thermal ALD of Mo on Mo(110) using MoCl$_4$ and (CH$_3$)$_3$CNH$_2$, doses: 10 Pa for 2 s then 100 Pa for 10 s, with 5 s purges
functional: a mean-field microkinetic model on rev-vdW-DF2 (worse than guessing on published processes)
remark: this model missed its lab check; no growth of Mo; that may be false, as this functional puts deposition too far uphill
net GPC (Mo, 100 °C): 0.00 atoms/nm²
net GPC (Mo, 200 °C): 0.00 atoms/nm²
net GPC (Mo, 300 °C): 0.00 atoms/nm²